Calculated properties

Crystal	System	Method	Remark	Result
[HfF₄(H₂O)₄] in aqueous solution	dodecahedral, S = 0	ωB97M-V/SMD//B3LYP-D4 with no outer waters	-	Wiberg bond order from Hf to F 0.61; lowest Wiberg bond order from Hf to water 0.27; highest Wiberg bond order from Hf to water 0.28
fluorine-passivated Si(100)-2×1 surface with one fluorine atom on each dimer atom	etch step F(g) → F (on the site's own Si), with the surface's Si-Si parted (the first reaction of F• near the Si-Si dimer bond of (*Si)2(*SiF)SiF; biaxially strained by -2%), simulation box with 1.14 nm² in-plane area	r2SCAN+rVV10	its k-points omit Γ, so the gap may be too wide	computed gap of the thin slab with its surface states (before the step) 1.41 eV; computed gap of the thin slab with its surface states (with the products adsorbed) 0.50 eV
m-ZrO₂	Ga_Zr–F_O center, charge +1, spin 1/2, on the O site with 3 Zr at a mean 2.09 Å, about C1 symmetry, nucleus: O with 3 Zr at 2.04 to 2.19 Å, 2.8 Å from the atom with the most spin	DD-PBE0 on HSE06 geometries	a lower, rearranged state exists; the sign means little, as η is near 1	quadrupole coupling eQVzz/h of ¹⁷O 0.99 MHz
non-crystalline In–Ga–Zn oxide with [In]:[Ga]:[Zn] = 2:1:3	In atom (with a share of the trapped electrons; neighbours O at 2.09, 2.11, 2.17, 2.29 and 2.49 Å; nearest metal In at 2.72 Å; 2.26 Å from the defect) at an O vacancy holding one H (charge -1; as H on metal; the missing O was bonded to 2 In and 2 Zn; nearest metals In at 1.4 Å, In at 2.3 Å, Zn at 2.4 Å, Zn at 3.1 Å and Zn at 3.1 Å)	LAK on r2SCAN geometries	such values missed their lab check, which had only other elements; a learned potential made the glass; it may ionize in a larger cell; metals trap two of the electrons, and in HSE06 such forms are almost never as stable as charge +1; the sign means little, as η is near 1	quadrupole coupling C_Q of ¹¹⁵In 177 MHz; field-gradient asymmetry η 0.94